Simulation summary

Q: What does SevenNet-0 (machine-learned potential) give for AuPt (P4/mmm)?
A: The mixing energy relative to Pt and Au in the Fm3̄m structure is 52.17 meV atom⁻¹.